DFT results

Task: estimate the r²SCAN result for Li₂BiPuS₄ (space group P2/m).
Answer: Vzz at the Bi nucleus 3.21 ×10²¹ V/m², electric field gradient asymmetry η at the bismuth nucleus 0.08, Bi quadrupolar coupling constant CQ (absolute value) 32.8 MHz and Bi NQR frequency ν_NQR (highest line) 5.46 MHz

Task: estimate the r²SCAN shifted to the HSE06 gap result for La₂ZnTi₃O₁₀ (space group I-4m2).
Answer: long-wavelength index of refraction 2.19, high-frequency dielectric constant 4.81, n(589 nm) 2.26, birefringence Δn at long wavelengths 0.012, 589 nm birefringence 0.006 and Abbe no. 25

Q: What does r²SCAN+rVV10 shifted to the HSE06 gap give for Rb₂RaBr₄ (space group I-42d)?
A: The long-wavelength index of refraction is 1.75, the high-frequency dielectric constant is 3.07, the n(589 nm) is 1.78, the birefringence Δn at long wavelengths is 0.005, the 589 nm birefringence is 0.006 and the Abbe no. is 36.

Q: What does r²SCAN give for Ca₂ScIn₃ (space group Cmmm)?
A: The ħω_p is 4.06 eV, the Fermi velocity vF (rms) is 6.04 ×10⁵ m/s, the ρ0 × λ is 19.2 ×10⁻¹⁶ Ω m², the minimum plasma energy ħω_p is 3.49 eV, the maximum plasma energy ħω_p is 4.59 eV and the figure of merit ρλ along the optimal transport axis is 15.1 ×10⁻¹⁶ Ω m².

Q: What does r²SCAN give for YMg₂Sn₂ (space group Cmcm)?
A: The enthalpy of formation is -0.42 eV atom⁻¹.

Q: What does r²SCAN give for Cu2MnInS4 (space group I-42m)?
A: The avg. Im ε_inter for λ from 800 to 2500 nm is 4.0.

Q: What does r²SCAN give for MnFe₆Si (space group Cmmm)?
A: The Mn 3d PDOS at EF (states/eV/Mn atom) is 0.24, the Fe 3d PDOS at EF (states/eV/Fe atom) is 0.54 and the Si 3p PDOS at EF (states/eV/Si atom) is 0.34.

Q: What does HSE give for NaAcTi2O6 (space group Imm2)?
A: The calculated energy gap is 3.48 eV.

Q: What does r²SCAN give for ErCd₃ (space group Cmcm) (remark: metallic, and in good metals electrons carry most of the heat)?
A: The Pugh ratio (K/G) is 2.19, the longitudinal sound velocity is 3.38 km/s, the transverse speed of sound is 1.80 km/s, the average elastic wave velocity vm is 2.01 km/s, the Debye temperature TD is 211 K and the glass limit of κ_lat is 0.48 W/m-K.

Task: estimate the r²SCAN result for Ti₁₀CoSb₅ (space group I422).
Answer: abs(m_spin) on Co (SOC) 1.52 μB

Task: estimate the r²SCAN shifted to the HSE06 gap result for HoAcO₃ (space group Pnma) (remark: 4f levels left out).
Answer: photon energy at which the direct absorption coefficient reaches 1 μm⁻¹ 5.99 eV, calculated onset–gap separation (E_onset − E_gap) 0.17 eV, photon energy at which the direct absorption coefficient reaches 10 μm⁻¹ 6.60 eV, direct optical absorption coefficient α at λ = 589 nm 0.00 per μm and ideal PCE at 0.5 μm absorber thickness (direct transitions only) 0.0 %

Task: estimate the r²SCAN+rVV10 result for Rb2Zn2Se2S (space group C2/m).
Answer: enthalpy of formation -1.12 eV atom⁻¹